* bixbyite In2O3 (Ia-3), N on O's site, charge +3, spin 1, about C1 symmetry, nucleus: In with 5 O at 2.06 to 2.37 Å and 1 N at 2.32 Å, 2.32 Å from the atom with the most spin: r²SCAN on HSE06 geometries quadrupole coupling eQVzz/h of ¹¹⁵In 463 MHz, net spin on the atom (in its Voronoi cell) 0.013 electrons
* InGaZnO4 (P2/m), Hf on In's site next to a vacancy of Zn, Ga and Zn ordered in rows, charge 0, spin 1/2, on the In site with 6 O at a mean 2.19 Å, about C1 symmetry, nucleus: In with 6 O at 2.11 to 2.24 Å, 4.75 Å from the atom with the most spin: PBEsol on HSE06 geometries (remark: this charge is never the stable one; the sign means little, as η is near 1) quadrupole coupling eQVzz/h of ¹¹⁵In 168 MHz